Computed values

We ran AM05 on Ti4GaB2S (P-6m2) and found that its average DOS within approximately ±0.2 eV of the Fermi level is 0.538 states/eV per atom.